{"compound": "Co2ZnZr", "space_group": "P4/mmm", "method": "HSE06", "density of states N(E) averaged over approximately EF ± 0.4 eV [states/eV per atom]": 0.184}
{"compound": "AsSb2Sn3", "space_group": "I4/mmm", "system": "neutral Sb vacancy, 30-atom cell", "method": "r2SCAN", "density of states N(E) averaged over approximately EF ± 0.4 eV [states/eV per atom]": 0.437}
{"compound": "Ta5Si3", "space_group": "Fmmm", "system": "Ni substituting for Si (9-fold site), 1 in 12", "method": "HSE06", "density of states N(E) averaged over approximately EF ± 0.4 eV [states/eV per atom]": 0.224}
{"compound": "Fe2Pt", "space_group": "Fd-3m", "system": "substitutional Ag impurity at the Pt site, 1 in 8", "method": "rMS-RPBEl", "density of states N(E) averaged over approximately EF ± 0.4 eV [states/eV per atom]": 0.590, "spin polarization near the Fermi level [%]": -29.39, "total magnetic moment per cell [μB]": 46.54, "largest local spin magnetic moment μ_spin [μB]": 2.756}
{"compound": "FeB-type titanium monoboride", "system": "substitutional Pb impurity at the Ti site, 12.5% Pb", "method": "PBEsol", "density of states N(E) averaged over approximately EF ± 0.4 eV [states/eV per atom]": 0.493}
{"compound": "S2Se2SnTa", "space_group": "P-3m1", "system": "substitutional Br impurity at the S site, 1 in 8", "method": "OFR2", "density of states N(E) averaged over approximately EF ± 0.4 eV [states/eV per atom]": 0.421}
{"compound": "Co6CuAg", "space_group": "Pmm2", "method": "r2SCAN", "density of states N(E) averaged over approximately EF ± 0.4 eV [states/eV per atom]": 0.719, "spin polarization near the Fermi level [%]": -61.74, "Hill shear modulus [GPa]": 66.72, "Young's modulus (Voigt–Reuss–Hill average) [GPa]": 177.8, "largest local spin magnetic moment μ_spin [μB]": 2.041, "mixing enthalpy with respect to Pmmn Co3Ag and Pmmn Co3Cu [meV/atom]": 15.64}
{"compound": "TaMoN", "space_group": "P4/nmm", "method": "AM05", "density of states N(E) averaged over approximately EF ± 0.4 eV [states/eV per atom]": 0.279}
{"compound": "CoLa2Si", "space_group": "R3m", "system": "substitutional Y impurity at the La site (site 1 of 2), 1 in 14", "method": "HSE06", "density of states N(E) averaged over approximately EF ± 0.4 eV [states/eV per atom]": 0.586}
{"compound": "C15 Co2Ta", "system": "substitutional Rh impurity at the Co site, 1 in 16", "method": "HSE06", "remark": "doubtful: the cell isn't fully relaxed", "density of states N(E) averaged over approximately EF ± 0.4 eV [states/eV per atom]": 0.503, "spin polarization near the Fermi level [%]": 18.05, "total magnetic moment per cell [μB]": 33.84, "largest local spin magnetic moment μ_spin [μB]": 2.117}
{"compound": "AuCo4Sc", "space_group": "F-43m", "system": "neutral Sc antisite on the Au site, 24-atom cell", "method": "r2SCAN", "density of states N(E) averaged over approximately EF ± 0.4 eV [states/eV per atom]": 0.794, "spin polarization near the Fermi level [%]": -57.48, "total magnetic moment per cell [μB]": 23.27, "largest local spin magnetic moment μ_spin [μB]": 1.735}
{"compound": "NNi2Si2Sr", "space_group": "I4/mmm", "system": "neutral Ni vacancy, 30-atom cell", "method": "HSE06", "density of states N(E) averaged over approximately EF ± 0.4 eV [states/eV per atom]": 0.236}
{"compound": "AlGa4N4P", "space_group": "Imm2", "system": "neutral N antisite on the P site, 50-atom cell", "method": "r²SCAN+D3(BJ)+SOC", "density of states N(E) averaged over approximately EF ± 0.4 eV [states/eV per atom]": 0.024}
{"compound": "C4Nb2TaTi", "space_group": "P4/mmm", "system": "substitutional W impurity at the Ti site, 25% W", "method": "LDA", "density of states N(E) averaged over approximately EF ± 0.4 eV [states/eV per atom]": 0.353}
{"compound": "Al7Ti6", "space_group": "R-3m", "system": "neutral Al antisite on the Ti site (16-fold site), 52-atom cell", "method": "LDA", "density of states N(E) averaged over approximately EF ± 0.4 eV [states/eV per atom]": 0.659}
{"compound": "Sc6SiSe3S2", "space_group": "C2/m", "method": "HSEsol", "density of states N(E) averaged over approximately EF ± 0.4 eV [states/eV per atom]": 0.359}
{"compound": "Ni9SbTi2", "space_group": "P4/mmm", "system": "neutral B interstitial, 48-atom cell", "method": "HSE06", "density of states N(E) averaged over approximately EF ± 0.4 eV [states/eV per atom]": 0.325}
{"compound": "ordered Ge0.5Si0.5NbSb", "space_group": "P-4m2", "system": "neutral interstitial Ge, 24-atom cell", "method": "HSE06", "density of states N(E) averaged over approximately EF ± 0.4 eV [states/eV per atom]": 0.321}
{"compound": "CrB-type tantalum monoboride", "method": "BEEF-vdW", "density of states N(E) averaged over approximately EF ± 0.4 eV [states/eV per atom]": 0.212}
{"compound": "La2Ni4AlP3", "space_group": "P-4m2", "system": "Zn substituting for Al, 1 in 4", "method": "PBEsol", "density of states N(E) averaged over approximately EF ± 0.4 eV [states/eV per atom]": 0.571}
{"compound": "IrNi3Sc2", "space_group": "R-3m", "method": "HISS", "density of states N(E) averaged over approximately EF ± 0.4 eV [states/eV per atom]": 0.547}
{"compound": "ordered Ta1.25Nb0.75C", "space_group": "Cm", "system": "neutral Ta vacancy (site 2 of 5), 36-atom cell", "method": "HISS", "density of states N(E) averaged over approximately EF ± 0.4 eV [states/eV per atom]": 0.246}
{"compound": "Ge8Mo2RuTa", "space_group": "Pm", "system": "neutral Ge vacancy (site 6 of 8), 24-atom cell", "method": "HISS", "density of states N(E) averaged over approximately EF ± 0.4 eV [states/eV per atom]": 0.273}
{"compound": "PdSe4Sn", "space_group": "P21/c", "method": "LDA", "density of states N(E) averaged over approximately EF ± 0.4 eV [states/eV per atom]": 0.439}
{"compound": "SrLa5Au6", "space_group": "C2/m", "method": "PBEsol", "density of states N(E) averaged over approximately EF ± 0.4 eV [states/eV per atom]": 0.837}
{"compound": "KTiS2", "space_group": "R-3m", "method": "MS0", "density of states N(E) averaged over approximately EF ± 0.4 eV [states/eV per atom]": 0.599}
{"compound": "AlB2-type YB2", "space_group": "P6/mmm", "system": "K substituting for Y, 1 in 8", "method": "LDA", "density of states N(E) averaged over approximately EF ± 0.4 eV [states/eV per atom]": 0.380}
{"compound": "spinel Mg2O4V", "system": "substitutional Cr impurity at the Mg site, 1 in 16", "method": "r²SCAN+rVV10", "remark": "doubtful: the run may have ended in a false, metastable or unconverged electronic or spin state", "density of states N(E) averaged over approximately EF ± 0.4 eV [states/eV per atom]": 0.291}
{"compound": "Rh3W", "space_group": "P63/mmc", "system": "substitutional Ir impurity at the Rh site, 1 in 18", "method": "PBEsol", "remark": "doubtful: the average over energy may be far from the value at the Fermi level itself, and can even change the other way", "density of states N(E) averaged over approximately EF ± 0.4 eV [states/eV per atom]": 0.691}
{"compound": "CrGeO4", "space_group": "I41md", "method": "HSE06", "density of states N(E) averaged over approximately EF ± 0.4 eV [states/eV per atom]": 0.001, "largest local spin magnetic moment μ_spin [μB]": 1.880}
{"compound": "MoS3SeTi", "space_group": "R3m", "system": "neutral O interstitial, 24-atom cell", "method": "LDA", "density of states N(E) averaged over approximately EF ± 0.4 eV [states/eV per atom]": 0.206}
{"compound": "PtSc6Se2", "space_group": "P-62m", "system": "neutral Sc vacancy (11-fold site), 27-atom cell", "method": "r²SCAN+SOC", "density of states N(E) averaged over approximately EF ± 0.4 eV [states/eV per atom]": 0.938}